Calculated properties

| crystal | symmetry | case | functional | remark | result |
|---|---|---|---|---|---|
| Sn₃HfS₈ | P-3m1 | - | r2SCAN+D3(BJ) | - | volume 23 Å³ per atom |
| Hg₆S₅Se | P3m1 | - | PBEsol | - | elastic constant C44 13.09 GPa; Poisson's ratio (Hill average) 0.378; longitudinal speed of sound in a polycrystal 3.202 km/s; transverse speed of sound in a polycrystal 1.416 km/s; elastic Debye temperature 160.8 K |
| MgHgS2 | Cm | - | PBEsol | - | bulk modulus 56 GPa |
| SnTi₃C | Pm-3m | - | LDA | - | density of states within about 0.2 eV of the Fermi level 1.074 states/eV per atom; shear modulus (Hill average) 42.02 GPa; Young's modulus (Hill average) 116.5 GPa; elastic constant C11 226.5 GPa; elastic constant C12 144.0 GPa; elastic constant C44 42.53 GPa |
| ZrScLa₂P₄ | P2/m | - | revTPSS | doubtful: it includes the strain energy of another functional's geometry | formation energy -1.5 eV per atom |
| KTlGeCl6 | F-43m | on the lattice of CsKGeCl6 | vdW-DF | without LO-TO splitting | highest zone-center phonon 272 cm⁻¹ |
| Ba₃P₂O₂Se₆ | P-3m1 | -1.5% biaxial strain in the (0001) plane | r2SCAN | - | theoretical band gap 1.4 eV |
| NiCuS2 | P-4m2 | - | PBEsol+DMFT | - | largest lasting moment of a d shell in the paramagnet 0.227 μB; largest instantaneous moment of a d shell 1.142 μB; mass enhancement of the quasiparticles 1.286 |